Cmcm Pd3S(001) on I-42d CaGeN2(100) | r²SCAN+rVV10 (remark: this method failed a lab check: work of separation) | work per unit area to separate the interface into two free surfaces: 2.10 J m⁻²
Fm-3m NiSi2(110) on Cmc21 SrBi2Ta2O9(100) | r²SCAN+rVV10 (remark: this method failed a lab check: work of separation) | work per unit area to separate the interface into two free surfaces: 1.61 J m⁻²
P6/mmm BaAg5(11-21) on P3121 GeO2(10-10) | r²SCAN+rVV10 (remark: this method failed a lab check: work of separation) | work per unit area to separate the interface into two free surfaces: 1.46 J m⁻²
I4/mmm In(001)/R3m Ga₃PO₇(112̄0) junction | r²SCAN+rVV10 (remark: this method failed a lab check: work of separation) | work per unit area to separate the interface into two free surfaces: 1.21 J m⁻²
P3121 GeO2(10-11) on I41/a ZrGeO4(001) | r²SCAN+rVV10 | work per unit area to separate the interface into two free surfaces: 1.31 J m⁻² | interface dipole Δ: 0.78 eV
Fd3̄m C(110)/F4̄3m GaSb(110) junction | r²SCAN+rVV10 | work per unit area to separate the interface into two free surfaces: 2.46 J m⁻² | interface dipole Δ: 1.75 eV
Cmmm Ta5B6(010) on Fm-3m ZrN(100) | r²SCAN+rVV10 | work per unit area to separate the interface into two free surfaces: 6.16 J m⁻² | work function difference (Ta₅B₆ minus ZrN): 2.05 eV
P3₂21 SiO₂(101̄0)/Pnnm RuAs₂(010) junction | r²SCAN+rVV10 | work per unit area to separate the interface into two free surfaces: 1.14 J m⁻² | interface dipole Δ: 0.48 eV
P3₁21 IrGe₄(0001)/Fd3̄m ZnRh₂O₄(111) junction | r²SCAN+rVV10 (remark: this method failed a lab check: work of separation) | work per unit area to separate the interface into two free surfaces: 2.64 J m⁻²
Pnma CaH₂(001)/Fd3̄m C(110) junction | r²SCAN+rVV10 | work per unit area to separate the interface into two free surfaces: 1.70 J m⁻² | interface dipole Δ: -1.79 eV
R3m Sb₂TeSe₂(0001)/Pnma BaCu₂S₂(101) junction | r²SCAN+rVV10 | work per unit area to separate the interface into two free surfaces: 0.44 J m⁻² | shortest interfacial contact distance: 2.57 angstrom | interface dipole Δ: -0.34 eV
I41md NbAs(001) on P4/mmm BaNb4O6(001) | r²SCAN+rVV10 (remark: the work of separation and contact potential missed their lab checks) | work per unit area to separate the interface into two free surfaces: 0.87 J m⁻² | shortest interfacial contact distance: 2.83 angstrom
I4̄2d SiO₂(101)/P6₃/mmc MgMoN₂(0001) junction | r²SCAN+rVV10 | work per unit area to separate the interface into two free surfaces: 1.40 J m⁻² | interface dipole Δ: 2.89 eV
Nb(110) on a ζ-Fe2N-structured Mo₂C(101) substrate | r²SCAN+rVV10 (remark: this method failed its lab check) | reversible work per unit area to separate the interface into two free surfaces: 4.42 J m⁻² | adhesion work (no more than twice the surface energy of the metal): 4.42 J m⁻² | Young–Dupré contact angle: 38 °
I-42d SiO2(100) on I-42m Cu2CdGeTe4(110) | r²SCAN+rVV10 | work per unit area to separate the interface into two free surfaces: 0.55 J m⁻² | interface dipole Δ: -0.64 eV
Bi(0001) on a γ-LiAlO2-structured LiAlO₂(100) substrate | r²SCAN+rVV10 (remark: this method failed a lab check: a work of adhesion's change between two substrates) | reversible work per unit area to separate the interface into two free surfaces: 0.26 J m⁻² | adhesion work (no more than twice the surface energy of the metal): 0.26 J m⁻²
I4₁md TaAs(001)/I4/mmm CaO₂(001) junction | r²SCAN+rVV10 (remark: this method failed a lab check: work of separation) | work per unit area to separate the interface into two free surfaces: 5.39 J m⁻²
R3̄m CuRhO₂(101̄4)/I4/mmm Ca₄As₂O(001) junction | r²SCAN+rVV10 | work per unit area to separate the interface into two free surfaces: 1.61 J m⁻² | interface dipole Δ: 2.43 eV
P41212 SiO2(101) on R-3 ZnSnF6(01-12) | r²SCAN+rVV10 | work per unit area to separate the interface into two free surfaces: 1.51 J m⁻² | interface dipole Δ: -1.46 eV
Fd3̄m LaRu₂(111)/F4̄3m InSb(111)A junction | r²SCAN+rVV10 (remark: this method failed a lab check: work of separation) | work per unit area to separate the interface into two free surfaces: 2.05 J m⁻²
Pm-3m TmAu(110) on P-62m Pd2Si(10-10) | r²SCAN+rVV10 | work per unit area to separate the interface into two free surfaces: 2.81 J m⁻² | shortest interfacial contact distance: 2.56 angstrom | work function difference (TmAu minus Pd₂Si): -1.05 eV
Fd3̄m Si(111)/P3₁21 BiPO₄(0001) junction | r²SCAN+rVV10 | work per unit area to separate the interface into two free surfaces: 1.72 J m⁻² | interface dipole Δ: -0.37 eV
I4̄2d AgGaS₂(101)/I4̄2d MgGeP₂(101) junction, lattice match 2 | r²SCAN+rVV10 | reversible work per unit area to separate the interface into two free surfaces: 0.96 J m⁻² | interface dipole Δ: 0.77 eV
Pnma GdScO₃(110)/Cmc2₁ Si₂N₂O(100) junction | r²SCAN+rVV10 | work per unit area to separate the interface into two free surfaces: 3.21 J m⁻² | interface dipole Δ: -2.20 eV
R32 Ni₃Se₂(101̄1)/I4₁md NbP(001) junction | r²SCAN+rVV10 (remark: the work of separation and contact potential missed their lab checks) | work per unit area to separate the interface into two free surfaces: 1.43 J m⁻² | work function difference (Ni₃Se₂ minus NbP): 0.06 eV
I41md NbAs(001) on Pnnm RuSb2(101) | r²SCAN+rVV10 (remark: this method failed a lab check: work of separation) | work per unit area to separate the interface into two free surfaces: 1.81 J m⁻²
Fd3̄m Si(111)/Pnma YF₃(101) junction | r²SCAN+rVV10 | work per unit area to separate the interface into two free surfaces: 0.69 J m⁻² | interface dipole Δ: 1.45 eV
Ia3̄d Y₃Al₅O₁₂(110)/Pnma LaLuO₃(001) junction | r²SCAN+rVV10 | work per unit area to separate the interface into two free surfaces: 2.44 J m⁻² | interface dipole Δ: 0.23 eV
F4̄3m GaAs(100)/P4̄m2 AlGaAs₂(001) [zincblende (100)] junction, lattice match 4 | r²SCAN+rVV10 | reversible work per unit area to separate the interface into two free surfaces: 2.57 J m⁻²
Al₃Sc(111) on a SiO₂(001) (α-cristobalite type) substrate | r²SCAN+rVV10 (remark: this method failed its lab check) | reversible work per unit area to separate the interface into two free surfaces: 0.67 J m⁻² | adhesion work (no more than twice the surface energy of the metal): 0.67 J m⁻² | Young–Dupré contact angle: 124 °
P6₃/mmc MoTe₂(0001)/P6₃mc AlN(0001)A junction | r²SCAN+rVV10 | work per unit area to separate the interface into two free surfaces: 0.65 J m⁻² | shortest interfacial contact distance: 2.04 angstrom | interface dipole Δ: -0.17 eV
P6̄m2 NbN(101̄0)/P4̄3m Cu₃NbSe₄(100) junction | r²SCAN+rVV10 (remark: this method failed a lab check: work of separation) | work per unit area to separate the interface into two free surfaces: 0.57 J m⁻²